Simulation summary

crystal	space group	method	result
rhombohedral Ga12InZn6	R-3m	DFT-r2SCAN	EFG tensor eigenvalue Vzz for Zn 1.02 ×10²¹ V/m²; zinc electric field gradient (EFG) asymmetry parameter 0.04; abs(CQ) for Zn 3.00 MHz; highest NQR transition frequency for Zn 0.900 MHz; EFG tensor eigenvalue Vzz for In -12.7 ×10²¹ V/m²; indium electric field gradient (EFG) asymmetry parameter 0.00
orthorhombic NiSc2Y	Immm	DFT-r2SCAN	EFG tensor eigenvalue Vzz for Y -4.54 ×10²¹ V/m²; yttrium electric field gradient (EFG) asymmetry parameter 0.75; EFG tensor eigenvalue Vzz for Sc 3.27 ×10²¹ V/m²; scandium electric field gradient (EFG) asymmetry parameter 0.17; abs(CQ) for Sc 17.4 MHz; highest NQR transition frequency for Sc 3.72 MHz
tetragonal FeMgMnO4	P4122	r2SCAN+U	EFG tensor eigenvalue Vzz for Mg -0.25 ×10²¹ V/m²; magnesium electric field gradient (EFG) asymmetry parameter 0.54; abs(CQ) for Mg 1.22 MHz; highest NQR transition frequency for Mg 0.348 MHz; EFG tensor eigenvalue Vzz for Mn -4.08 ×10²¹ V/m²; manganese electric field gradient (EFG) asymmetry parameter 0.51
orthorhombic ordered Mg0.5Hg0.5S	Pmc21	DFT-r2SCAN	EFG tensor eigenvalue Vzz for Mg 0.22 ×10²¹ V/m²; magnesium electric field gradient (EFG) asymmetry parameter 0.97; abs(CQ) for Mg 1.07 MHz; highest NQR transition frequency for Mg 0.285 MHz